Crystal	Space group	System	Method	Remark	Result
Fe2IrH	P-3m1, no. 164	-	r²SCAN	-	volume 10.1 Å³ per atom
LaMgAl	Imma, no. 74	compare: mixture	LDA against the same mixture	-	energy in LDA above the mixture of its competing phases 8 meV per atom
Li3BiO4	I4/mmm, no. 139	-	r²SCAN	-	volume 9.9 Å³ per atom
MnCuAl2	I4/mmm, no. 139	-	r²SCAN	-	largest atomic moment 3.08 μB; magnetisation 0.00 T; size of the spin polarisation at Fermi level 0.0 %; lead of parallel spins over the best other order -165 meV per magnetic atom
Rb9Ni8O17	P1, no. 1	-	r2SCAN+U	the magnetic order is undecided	largest atomic moment 0.83 μB; magnetisation 0.12 T; lead of parallel spins over the best other order 0.0 meV per magnetic atom
SrAlO(BO3)	P-6	-	r²SCAN	-	density 3.96 g/cm³; energy above competing phases 53 meV/atom; cohesive energy 6.36 eV/atom
CoNi5Pt	Cm, no. 8	-	r²SCAN	-	energy of formation -0.04 eV per atom
Lu2FeAlO6	P21/c, no. 14	-	r²SCAN	-	net moment 0.00 μB per atom
NdThGeP	I41md	-	r²SCAN	4f moments left out	net moment 0.00 μB per atom
Ba2SrWO6	Fm-3m	-	r²SCAN	-	volume 16.0 Å³ per atom
Na3Bi3O8	Pm, no. 6	-	r²SCAN	-	calculated band gap 1.72 eV
Sc3Pt3BeSi2	P-62m, no. 189	-	PBEsol, at 300 K with vibrations	-	volume at 300 K with vibrations by PBEsol 15.48 Å³ per atom
Lu4AgCu3O12	Pm, no. 6	-	PET-MAD, quasi-harmonic to first order (on a structure that the potential relaxed and DFT didn't)	-	mean linear thermal expansion at 300 K by a learned potential 8.7 10⁻⁶/K; mean linear thermal expansion from 300 to 1000 K by a learned potential 10.0 10⁻⁶/K; mean Grüneisen parameter at 300 K by a learned potential 1.30
Na3W2Mo2O13	I4/mmm, no. 139	-	PBEsol	-	volume 12.7 Å³ per atom
Li2ZnO2	I212121	-	r²SCAN	-	density 3.78 g/cm³; cohesive energy 3.88 eV/atom
Zr6As2O	C2/m, no. 12	-	r²SCAN	-	volume 18.5 Å³ per atom